Simulation summary

crystal; case; functional; remark; activation barrier (from the adsorbed state) [eV]; transition-state energy (relative to the separated reactants) [eV]; reverse barrier (from the adsorbed products) [eV]
NH2-covered α-cristobalite SiO2(101) (coverage 4.9 nm⁻²); reaction N-H* + GaMe3 → N-GaMe2* + CH4 (first ligand exchange), 1.63 nm² cell; HSE06-D3(BJ)//r2SCAN+rVV10 with a ωB97M-V cluster correction; "r2SCAN+rVV10 missed its lab check on barriers; the surface is metastable, as it has a lower form"; 1.59; 0.44; 1.79